With rev-vdW-DF2, we obtain for Si3H8* → SiH3SiHSiH3* + H* on Ni/Si-terminated NiSi(111) with 0.6 iPr-dad per nm² (1.54 nm² cell, iPr-dad: 1,4-diisopropyl-1,4-diazabutadiene) (remark: not checked against measurements; an adsorbed state may be short-lived) a reaction energy (each species adsorbed separately) of -1.34 eV.
With r²SCAN on r²SCAN+rVV10 geometries, we obtain for the reaction B-O + CH3OH → B-OCH3 + H-O of one molecule with one B-O bond in borophosphosilicate glass (BPSG) with 3 B and 2 P atoms per 14 Si atoms (Si28B6P4O75 cell) (at one 1.37 Å bond picked for a low transition state, with the attacked B bonded to 3 O, and the leaving O to 1 B and 1 Si at an angle of 125° to the bond) (remark: the same calculation in r2SCAN+rVV10 missed its lab check on reaction energies; the glass is a bond-switching model) a reaction energy (from the free gas and the empty glass, negative if favourable) of 0.11 eV.
Calculations on the transfer of one hydrogen atom from CH3CH2OH* to the surface, leaving CH2CH2OH*, on Ir(111) initially covered with 1.9 Cp rings/nm² (1.61 nm² cell) with r²SCAN+rVV10//rev-vdW-DF2 (remark: not checked against measurements; the layer has a lower arrangement that the search missed) yield a reaction energy (each species adsorbed separately) of -0.29 eV.
Calculations on the reaction Zn-O + H2S → Zn-SH + H-O of one molecule with one Zn-O bond in amorphous InGaZnO4 network (lowest found in a search over such bonds) with rev-vdW-DF2 on r²SCAN+rVV10 geometries (remark: the same calculation in r2SCAN+rVV10 missed its lab check on reaction energies; a learned potential made the glass; the search is unsure in glasses with a metal; the attacked bond doesn't fully break) yield a reaction energy (from the free gas and the empty glass, negative if favourable) of -0.04 eV.
Calculations on Si2H6* + Br* → SiH3SiH2* + HBr* over the Mo/Si-terminated (110) face of tetragonal MoSi2 with optB88-vdW//rev-vdW-DF2 (remark: not checked against measurements; an adsorbate has partly split) yield a reaction energy (each species adsorbed separately) of 1.06 eV.
Calculations on the reaction MoH2(Cp)* → MoH(Cp)* + H* on Si-terminated Mo5Si3(110) with RPBE//rev-vdW-DF2 (remark: this method puts whole depositions too far uphill) yield a reaction energy (each species adsorbed separately) of -0.33 eV.
With optB88-vdW//rev-vdW-DF2, we obtain for the surface reaction CH4_ads → CH3_ads + H_ads on single-crystal Rh(100) (remark: not checked against measurements) a reaction energy (each species adsorbed separately) of 0.00 eV.
With rev-vdW-DF2, we obtain for the reaction CH3C(CH3)N* → CH3C(CH2)N* + H* on Al/Cu-terminated θ-CuAl2(101) (remark: not checked against measurements) a reaction energy (each species adsorbed separately) of 0.32 eV.